Computed values

formula & system & theory & remark & result \\
\hline
non-crystalline In$_2$O$_3$ & In atom (bonded to 5 O; to 6 O without the defect; 2.37 Å from the defect) at an O vacancy holding one H (charge +1; as H on metal; the missing O was bonded to 4 In; nearest metals In at 2.0 Å, In at 2.1 Å, In at 2.4 Å, In at 2.4 Å and In at 3.7 Å) & r²SCAN & such values missed their lab check, which had only other elements; a learned potential made the glass & quadrupole coupling C_Q of ¹¹⁵In -123 MHz; field-gradient asymmetry η 0.73 \\
amorphous In-Ga oxide (In:Ga = 1:2) & In atom (bonded to 6 O; 3.98 Å from the defect) at interstitial H (charge +1; as a hydroxyl; nearest metals Ga at 2.3 Å, In at 2.5 Å, Ga at 2.7 Å, Ga at 2.8 Å and In at 3.1 Å) & HSE06 on r2SCAN geometries & such values missed their lab check, which had only other elements; a learned potential made the glass & quadrupole coupling C_Q of ¹¹⁵In -377 MHz \\
amorphous InGaZnO4 & In atom (bonded to 4 O; 3.51 Å from the defect) at interstitial H (charge -1; as H on metal; nearest metals In at 1.7 Å, Ga at 1.9 Å, Ga at 2.9 Å, In at 3.4 Å and In at 3.5 Å) & HSE06 on r2SCAN geometries & such values missed their lab check, which had only other elements; a learned potential made the glass; usually not the lowest form at this charge & quadrupole coupling C_Q of ¹¹⁵In 268 MHz \\
amorphous In-Ga-O with In:Ga = 1:5 & In atom (bonded to 5 O; 2.75 Å from the defect) at interstitial H (charge +1; as a hydroxyl; nearest metals Ga at 2.4 Å, Ga at 2.5 Å, In at 2.7 Å, Ga at 2.8 Å and Ga at 3.0 Å) & r²SCAN & such values missed their lab check, which had only other elements; a learned potential made the glass; the sign means little, as η is near 1 & quadrupole coupling C_Q of ¹¹⁵In 244 MHz; field-gradient asymmetry η 0.97 \\
amorphous In-Ga-Zn oxide (In:Ga:Zn = 4:2:3) & In atom (bonded to 5 O; to 4 O without the defect; 2.92 Å from the defect) at interstitial H (charge -1; as a hydroxyl; nearest metals Zn at 2.5 Å, Zn at 2.5 Å, In at 2.6 Å, In at 2.9 Å and In at 3.0 Å) & HSE06 on r2SCAN geometries & such values missed their lab check, which had only other elements; a learned potential made the glass; it may ionize in a larger cell; metals trap two of the electrons, and in HSE06 such forms are almost never as stable as charge +1 & quadrupole coupling C_Q of ¹¹⁵In 100 MHz \\
amorphous In-Ga-Zn-O (In:Ga:Zn = 3:1:1) & In atom (bonded to 6 O at 2.10 to 2.44 Å), defect-free, quenched sample 3 & r²SCAN & such values missed their lab check, which had only other elements; a learned potential made the glass & quadrupole coupling C_Q of ¹¹⁵In -274 MHz; field-gradient asymmetry η 0.31 \\
amorphous In-Ga-Zn oxide (In:Ga:Zn = 2:1:3) & In atom (bonded to 5 O; to 6 O without the defect; 2.38 Å from the defect) at an O vacancy (charge +2; the missing O was bonded to 1 In and 2 Zn; nearest metals Zn at 2.2 Å, Zn at 2.3 Å, In at 2.4 Å, Zn at 3.1 Å and In at 3.1 Å) & LAK on r2SCAN geometries & such values missed their lab check, which had only other elements; a learned potential made the glass & quadrupole coupling C_Q of ¹¹⁵In -321 MHz \\
amorphous In-Ga-Zn oxide (In:Ga:Zn = 2:1:1) & In atom (bonded to 5 O; 3.50 Å from the defect) at an O vacancy (charge +2; the missing O was bonded to 2 In, 1 Ga and 1 Zn; nearest metals In at 2.1 Å, Zn at 2.4 Å, Ga at 2.4 Å, In at 2.7 Å and In at 3.5 Å) & r²SCAN & such values missed their lab check, which had only other elements; a learned potential made the glass; the structure isn't a minimum in HSE06 & quadrupole coupling C_Q of ¹¹⁵In -314 MHz; field-gradient asymmetry η 0.43 \\
amorphous In-Ga-Zn oxide (In:Ga:Zn = 1:1:2) & In atom (bonded to 5 O at 2.07 to 2.26 Å), defect-free, quenched sample 6 & LAK on r2SCAN geometries & such values missed their lab check, which had only other elements; a learned potential made the glass & quadrupole coupling C_Q of ¹¹⁵In 219 MHz \\
amorphous In-Ga oxide (In:Ga = 3:1) & In atom (bonded to 6 O; 3.68 Å from the defect) at an O vacancy holding one H (charge +1; as H on metal; the missing O was bonded to 3 In; nearest metals In at 2.0 Å, In at 2.1 Å, In at 2.2 Å, In at 3.7 Å and In at 3.7 Å) & HSE06 on r2SCAN geometries & such values missed their lab check, which had only other elements; a learned potential made the glass & quadrupole coupling C_Q of ¹¹⁵In -259 MHz \\
amorphous In-Zn-O with In:Zn = 5:1 & In atom (bonded to 6 O; 3.72 Å from the defect) at interstitial H (charge -1; as H on metal; nearest metals In at 1.9 Å, In at 1.9 Å, Zn at 2.8 Å, Zn at 2.9 Å and In at 3.1 Å) & r²SCAN & such values missed their lab check, which had only other elements; a learned potential made the glass; usually not the lowest form at this charge; includes a lasting rearrangement of the glass & quadrupole coupling C_Q of ¹¹⁵In 194 MHz; field-gradient asymmetry η 0.17 \\
amorphous In-Ga-Zn-O (In:Ga:Zn = 10:1:1) & In atom (bonded to 7 O; to 6 O without the defect; 3.57 Å from the defect) at interstitial H (charge -1; as a hydroxyl; nearest metals Ga at 2.4 Å, In at 2.8 Å, In at 3.0 Å, In at 3.1 Å and In at 3.1 Å) & HSE06 on r2SCAN geometries & such values missed their lab check, which had only other elements; a learned potential made the glass; metals trap two of the electrons, and in HSE06 such forms are almost never as stable as charge +1; includes a lasting rearrangement of the glass; the sign means little, as η is near 1 & quadrupole coupling C_Q of ¹¹⁵In 159 MHz \\
amorphous In-Zn-O with In:Zn = 2:1 & In atom (bonded to 5 O at 2.12 to 2.20 Å), defect-free, quenched sample 1 & LAK on r2SCAN geometries & such values missed their lab check, which had only other elements; a learned potential made the glass & quadrupole coupling C_Q of ¹¹⁵In 229 MHz \\
amorphous In-Ga-Zn oxide (In:Ga:Zn = 4:1:1) & In atom (bonded to 5 O at 2.01 to 2.25 Å), defect-free, quenched sample 1 & r2SCAN with semicore states & such values missed their lab check, which had only other elements; a learned potential made the glass; the sign means little, as η is near 1 & quadrupole coupling C_Q of ¹¹⁵In 358 MHz \\
amorphous In-Ga-Zn oxide (In:Ga:Zn = 5:1:3) & In atom (neighbours O at 2.05, 2.13, 2.22 and 2.30 Å; H at 1.89 Å; nearest metal Ga at 2.95 Å; 1.89 Å from the defect) at an O vacancy holding one H (charge +1; as H on metal; the missing O was bonded to 2 In and 1 Zn; nearest metals In at 2.1 Å, In at 2.1 Å, Zn at 2.2 Å, In at 3.2 Å and Zn at 3.2 Å) & HSE06 on r2SCAN geometries & such values missed their lab check, which had only other elements; a learned potential made the glass; the sign means little, as η is near 1 & quadrupole coupling C_Q of ¹¹⁵In 242 MHz; field-gradient asymmetry η 1 \\
amorphous In-Ga-Zn-O (In:Ga:Zn = 1:3:2) & In atom (bonded to 5 O; 2.88 Å from the defect) at interstitial H (charge -1; as a hydroxyl; nearest metals Ga at 2.4 Å, Ga at 2.5 Å, Zn at 2.6 Å, Zn at 2.7 Å and In at 2.8 Å) & r²SCAN & such values missed their lab check, which had only other elements; a learned potential made the glass; metals trap two of the electrons, and in HSE06 such forms are almost never as stable as charge +1 & quadrupole coupling C_Q of ¹¹⁵In 80 MHz; field-gradient asymmetry η 0.79 \\